r²SCAN gives the palladium platinum boride Pd2PtB (space group Pnma, No. 62) (slab: large) a r2SCAN-calculated hydrogen adsorption energy ΔE_H of -0.33 eV. r²SCAN gives NdCuO3 (space group R-3c) a cell volume per atom of 11 Å^3/atom.